First-principles data

| Crystal | Space group | System | Functional | Remark | Phonon heat conductivity at a temperature of 200 K [W/(m·K)] | Phonon heat conductivity at a temperature of 400 K [W/(m·K)] | Phonon heat conductivity at a temperature of 600 K [W/(m·K)] |
|---|---|---|---|---|---|---|---|
| rutile SnO2 | P42/mnm | interstitial Ni, charge +2, 2 unpaired electrons, no free-carrier scattering, 1e20 defects/cm³, averaged over directions | PBEsol (partly with r2SCAN force constants) + T-matrix and Boltzmann transport | the same calculation in r2SCAN missed its lab check on dopants that give free carriers; the defect's scattering is probably a little low; leaves out scattering by the defect's spin or reorientation | 40.3 | 21.1 | 14.3 |
| ZnInGaO4 (indium gallium zinc oxide) | #160 | In-site Pb, ordered structure, charge state +1, phonon-carrier scattering neglected, defect concentration 1×10²⁰ cm⁻³, directionally averaged | PBEsol (partly with r2SCAN force constants) + T-matrix and Boltzmann transport | the same calculation in r2SCAN missed its lab check on dopants that give free carriers; the defect's scattering is probably a little low; the real, disordered material conducts heat much less well | 32.8 | 14.5 | 9.37 |
| wurtzite gallium(III) nitride | - | Ga-site W, orientation-averaged, defect charge +1, spin moment 2 μB, concentration 1·10²⁰ cm⁻³, neglecting scattering by free electrons and holes | r2SCAN + T-matrix and Boltzmann transport | this method missed its lab check on dopants that give free carriers; the defect's scattering is probably a little low; leaves out scattering by the defect's spin or reorientation | 128 | 77.8 | 58.3 |